Computed values

## Co2Sc5Te (Fmmm), neutral Sc_Co center, supercell of 32 atoms
DFT-PBEsol results
density of states within about 0.4 eV of the Fermi energy: 1.026 states/eV per atom

## HfTiTe4 (P2/m), In substituting for Hf, 1 in 4
HSEsol results
density of states within about 0.4 eV of the Fermi energy: 0.206 states/eV per atom

## 1T-NbTe2 (P-3m1)
rVV10 results
density of states within about 0.4 eV of the Fermi energy: 0.631 states/eV per atom

## SnGe3 (R-3m), Al substituting for Ge (site 3 of 3), 4.17% Al
DFT-r2SCAN results
density of states within about 0.4 eV of the Fermi energy: 0.119 states/eV per atom

## CuAu5Mn (P4/mmm), neutral C_i center, supercell of 28 atoms
DFT-r2SCAN results
density of states within about 0.4 eV of the Fermi energy: 0.312 states/eV per atom
spin polarisation near the Fermi level: -3.08 %
net μ_spin per cell: 17.37 μB
maximum local spin moment: 4.436 μB

## Bi3Pd4In (Imm2)
r²SCAN+SOC results
density of states within about 0.4 eV of the Fermi energy: 0.488 states/eV per atom

## Cu4RbSe3 (P4/mmm), Zn_Cu center, 1-in-16 replacement
DFT-HSE06 results
density of states within about 0.4 eV of the Fermi energy: 0.301 states/eV per atom

## Al16Pt7Ti6 (Fm-3m), Si_Al center (13-fold site), 1-in-16 replacement
mBEEF results
density of states within about 0.4 eV of the Fermi energy: 0.296 states/eV per atom

## Rh3Ca2P (R-3m), neutral v_P center, supercell of 24 atoms
r²SCAN+SOC results
density of states within about 0.4 eV of the Fermi energy: 0.483 states/eV per atom

## Pt3Bi2Se2 (I213), Pb substituting for Pt, 1 in 12
DFT-r2SCAN results
density of states within about 0.4 eV of the Fermi energy: 0.305 states/eV per atom

## W6NbTa5 (Immm), neutral v_W center (next to 1 Nb and 7 Ta), supercell of 24 atoms
DFT-r2SCAN results
density of states within about 0.4 eV of the Fermi energy: 0.846 states/eV per atom

## AlTiSr2O6 (Fm-3m), Ba_Sr center, 1-in-8 replacement
BLYP results
density of states within about 0.4 eV of the Fermi energy: 0.493 states/eV per atom

## RhIr7 (Fm-3m), neutral v_Rh center, supercell of 32 atoms
DFT-HSE06 results
density of states within about 0.4 eV of the Fermi energy: 0.749 states/eV per atom

## Cu3Pd2 (C2/m), Au_Pd center, 1-in-12 replacement
DFT-r2SCAN results
density of states within about 0.4 eV of the Fermi energy: 0.355 states/eV per atom

## Ti3B4 (C2/m), Ga substituting for B (3-fold site), 1 in 20
DFT-HSE06 results
density of states within about 0.4 eV of the Fermi energy: 0.250 states/eV per atom

## Pd12In3Sb (P4/mmm), neutral Pd vacancy (site 1 of 5), 32-atom cell
DFT-HSE06 results
density of states within about 0.4 eV of the Fermi energy: 0.344 states/eV per atom